1T-ZrTe2 (P-3m1), at 600 K; r²SCAN+rVV10; frequency below which phonons contribute 50% of κ_L 44 1/cm; frequency below which phonons contribute 90% of κ_L 111 1/cm
WCrBa2O6 (I4/mmm), calculated at 300 K; r²SCAN+U; frequency below which phonons contribute 50% of κ_L 75 1/cm; frequency below which phonons contribute 90% of κ_L 309 1/cm